| Formula | System | Theory | Remark | Result |
|---|---|---|---|---|
| α-cristobalite SiO2(101) with 4.9 single silanols per nm² | surface Si atom (bonded to 3 O, and to F of the adsorbate; 1.8 Å below the adsorbate-free surface's top heavy atom) beside reacted GeF4 (split into F3GeHO (with OH from the slab, with no bond to the surface) and F (on Si)), coverage 0.61 per nm² | HSE06 ΔSCF on r²SCAN+rVV10 geometries | its lab check passed, but had no case like this; other products may be lower | Si 2p3/2 BE (vs. E_vac of the adsorbate-free surface, one-point calibration to experiment) 109.18 eV; XPS chemical shift of Si 2p3/2 from the substrate component 0.49 eV |
| Ru(0001) slab with an ordered (2×2) overlayer of O adatoms in threefold hcp positions (¼ monolayer) | Si atom (in C6H14NSi; bonded to N, and to O and 2 Ru of the surface) of reacted SiH3(NiPr2) (split into C6H14NSi (on O and Ru) and 3 × H (on Ru)), coverage 0.99 × 10¹⁴ cm⁻² | PBEsol ΔSCF on r²SCAN+rVV10 geometries | its lab check passed, but had no case like this; other products may be lower | Si 2p3/2 core-level binding energy (CLBE, Fermi-level reference, aligned to one measured peak) 100.02 eV |
| β-Si3N4(0001) with 6.0 NH2 and 6.0 NH per nm² | Si atom (bonded to 4 Cl, and to N of the surface) of intact adsorbed SiCl4, coverage 0.67 per nm² | r²SCAN ΔSCF on r²SCAN+rVV10 geometries | its lab check passed, but had no case like this | Si 2p3/2 BE (vs. E_vac of the adsorbate-free surface, one-point calibration to experiment) 107.34 eV; XPS chemical shift of Si 2p3/2 from the substrate component 2.67 eV; initial-state component of the Si 2p3/2 binding energy shift with respect to the substrate line 2.62 eV; final-state (screening) contribution to the Si 2p3/2 binding energy shift from the substrate line 0.05 eV |
| bare NiSi(010), in the setting Pnma, whose b is the shortest axis | surface Si atom (bonded to 4 Ni and Si, and to O of the adsorbate; 0.2 Å above the adsorbate-free surface's top heavy atom; one of 3 alike) beside intact adsorbed RuO4, coverage 0.89 per nm² | r²SCAN ΔSCF on r²SCAN+rVV10 geometries | its lab check passed, but had no case like this; the thin slab distorts; the surface is metastable, as it has a lower form; partly dissociated, with a bond stretched by over 18%; at best metastable, as a reacted form is lower | Si 2p3/2 core-level binding energy (CLBE, Fermi-level reference, aligned to one measured peak) 99.67 eV; XPS chemical shift of Si 2p3/2 from the substrate component 0.10 eV; initial-state component of the Si 2p3/2 binding energy shift with respect to the substrate line -0.29 eV; final-state (screening) contribution to the Si 2p3/2 binding energy shift from the substrate line 0.39 eV |